| Compound | Space group | System | Theory | Remark | Result |
|---|---|---|---|---|---|
| chlorinated rutile TiO2(110), with 2.6 terminal Cl and 2.6 bridging Cl per nm² | - | C atom (bonded to 3 H and C) of intact adsorbed EtSH, surface coverage 0.87 nm⁻² | HSE06 ΔSCF on r2SCAN+rVV10 geometries | not checked against measurements | Eb(C 1s) − Eb(1s of C bonded to 3 H and C in gaseous EtSH) -0.18 eV |
| HfF4 (-111) surface | - | reaction Hf* + 4 F* + 3 CH3OH(g) → Hf vacancy + HfF(OCH3)3(g) + 3 HF(g) at a top Hf atom (originally bonded to 6 F), surface unit cell of 1.78 nm² | rev-vdW-DF2//r2SCAN+rVV10 | r2SCAN+rVV10 missed its lab check on which materials etch | ΔE_rxn per atom removed (overall reaction) 3.58 eV |
| hydroxylated monoclinic HfO2(-111), with 2.3 terminal OH and 2.3 bridging OH per nm² | - | band of the Hf-O stretch of OH bonded to two Hf (mixed with the bend of OH bonded to two Hf; one mode per cell) at the reacting site after the step O-H* + O-Hf(OH)3* → (O)2Hf(OH)2* + H2O (earlier: HfCl4 binds at O-H and loses Cl as HCl, then H2O replaces the grafted group's Cl with OH, releasing HCl (three times)), 1.3 nm² cell | rev-vdW-DF2 | the product may have lower forms | mean length of the bonds involved in the stretch 2.053 Å |
| near-interfacial V_O in model 2 of an amorphous HfO2/SiO2 bilayer, both layers amorphous | - | 5.3 Å into the amorphous SiO2 from interface 1, total charge 0, reaction: Si-Si + a free H atom → Si• + H-Si, or a bridge of H | r2SCAN + harmonic transition-state theory | one path at one site in one model; only H's modes are counted; no tunnelling; not checked against measurements | hydrogen/deuterium rate ratio of the back reaction at 125 °C 4.3; hydrogen/deuterium rate ratio of the back reaction at 400 °C 2.3 |
| a shorted capacitor of wurtzite Al0.67Sc0.33N (0001) between Mo(110) electrodes | - | 8 cation planes thick, ordered alloy with zigzag chains of the rarer cation, bcc Mo strained to fit the film, single domain, with Si in place of all the outermost cations at its top interface, polarized toward the top interface | LDA on r2SCAN+rVV10 geometries | the same calculation in HSE06 missed its lab check | Schottky barrier for electrons ΦBn (P away from the contact) 0.76 eV; Schottky barrier for electrons ΦBn (P toward the contact) 1.67 eV; depth of the valence-band maximum below the electrode Fermi level (P away from the interface) 2.08 eV; p-type SBH (polarization into the interface) 1.17 eV |
| zinc-blende GaAs | F-43m | Sn on Ga's site next to a vacancy of As, charge +2 | r2SCAN | such values missed their lab check; one k-point can split like atoms by about 0.3 eV | initial-state contribution to the As 3d XPS binding-energy shift from the pristine crystal, averaged over 3 atoms 3.3 Å from the defect centre 0.43 eV; initial-state contribution to the As 3d XPS binding-energy shift from the pristine crystal, averaged over 4 atoms 4.1 Å from the defect centre 0.55 eV; initial-state contribution to the As 3d XPS binding-energy shift from the pristine crystal, averaged over 2 atoms 4.2 Å from the defect centre 0.56 eV; initial-state contribution to the As 3d XPS binding-energy shift from the pristine crystal, averaged over 3 atoms 4.8 Å from the defect centre 0.59 eV |
| reaction Cu(Me-amd)* → Cu* + Me-amd* on Al-terminated θ-CuAl2(001) precovered with 6.8 CH3 per nm² | - | 1.46 nm² cell, Me-amd: N,N'-dimethylacetamidinate | optB88-vdW//rev-vdW-DF2 | the same calculation in rev-vdW-DF2 missed its lab check on clean surfaces' barriers; the saddle has no imaginary mode on a rigid slab; the surface itself rearranges; the layer rearranges into a higher form than its reference, and a lower one may exist; the clean surface was searched harder than the layer | transition-state destabilization relative to the clean surface, both energies referenced to the gas (positive = less stable) 0.88 eV |
| Cl on O's site in amorphous In-Zn oxide (In:Zn = 1:1) | - | at an O site originally bonded to In at 2.10 Å, In at 2.14 Å, In at 2.17 Å, In at 2.18 Å | HISS | a learned potential made the glass; not checked against measurements; one site in one model | Fermi level, counted upwards from the conduction band minimum, at which the ion takes two electrons and parts into a neutral O vacancy and a distant ion (charge +1) 0.33 eV |
| CH3CH2O on iridium(111) with a Me-amd precoverage of 2.5 per nm² | - | 1.61 nm² cell, Me-amd: N,N'-dimethylacetamidinate | rev-vdW-DF2 | - | shortest adsorbate-to-substrate O–Ir bond distance 2.03 Å; longest C–H bond in the adsorbed species 1.13 Å; internal C-C bond length of the adsorbate 1.52 Å; r(C–O) within the adsorbate 1.40 Å |
| the aqueous cleavage of the Si-O bond of Si(OH)F2-OH by HF with H3O⁺ | - | 3 further explicit waters, etchant at 1 mol/L, its parts already together, associative path | ωB97M-V/SMD//B3LYP-D4 | this method missed its lab check | electronic energy of TS1 (Si–F bond formation and H transfer) relative to the separated reactants -21.8 kJ/mol; electronic energy change from the separated reactants to the first intermediate (adduct) -67.0 kJ/mol |
| rearranged form of hydroxylated hexagonal La2O3(0001), with OH | - | recoil ejection of OH from the surface, kick along the outward normal to the group OH as a whole, which has 2 O-La bonds to the surface and whose O lies 0.76 Å below the highest atom, 1.20 nm² cell at 0 K, one trajectory after a recoil of 6.239 eV | r2SCAN molecular dynamics | - | maximum atomic displacement in the slab as the OH clears the surface 0.30 Å |
| wurtzite AlN | P6_3mc | germanium incorporated on the aluminum sublattice adjacent to oxygen incorporated on the nitrogen sublattice, charge +1, spin 1/2, about Cs symmetry, nucleus: N with 1 Ge at 1.90 Å and 3 Al at 1.90 to 1.93 Å, 1.9 Å from the atom with the most spin | DD-PBE0 on HSE06 geometries | this charge is never the stable one | isotropic hyperfine parameter A_iso of ¹⁴N 29.5 MHz; ¹⁴N anisotropic hyperfine constant b (A∥ = a + 2b) 5.48 MHz; ¹⁴N nuclear quadrupole coupling constant 1.80 MHz; spin density integrated over the atom's Voronoi cell 0.108 electrons |